First-principles data

## cubic ScAl (space group Pm-3m), Ir diffusion by exchange with a vacancy, substitutional on the Sc site, paired with V_Sc
r2SCAN results
magnetic moment of Ir at the transition state: 0 Bohr magnetons
relaxation volume at the saddle point: -9.5 Å^3
shortest Ir–Al separation in the transition-state geometry: 2.41 Å
shortest Ir–Sc separation in the transition-state geometry: 2.68 Å